Computed values

## strontium oxide (space group P4/nmm)
PBE+D3(BJ) results
theoretical bandgap: 3.16 eV
experiment: SrO (Fm-3m): band gap 6.0 eV

## carbon (space group Fmmm), +4.5% shear strain between [010] and [001]
DFT-LDA results
theoretical bandgap: 0.00 eV
experiment: unstrained C (diamond, Fd-3m): band gap 5.5 eV (bulk)

## HfTiO4 (space group Pmmm), +6.75% shear strain between [100] and [010]
DFT (PBE) results
theoretical bandgap: 1.82 eV
experiment: HfTiO4 (orthorhombic, Pbcn): optical gap 3.42 eV (film, annealed, indirect allowed transition, XPS Hf:Ti 0.38:0.62, optical absorption)

## Mg₂SnGeO₆ (space group R3), -2% biaxial strain in the (11-20) plane
DFT (PBE) results
theoretical bandgap: 2.54 eV

## rutile niobium dioxide, at 8 GPa
revPBE results
theoretical bandgap: 0.00 eV
experiment: NbO2 (I41/a) at ambient pressure: band gap 0.88 eV

## tetragonal PbTiO3 (space group P4mm)
PBE0 results
theoretical bandgap: 3.93 eV

## Cd₂SSe (space group P6₃mc)
HSE06 hybrid DFT results
theoretical bandgap: 1.76 eV

## ScCdInO₄ (space group R3m), -2% biaxial strain in the (11-20) plane
DFT (PBEsol) results
theoretical bandgap: 1.27 eV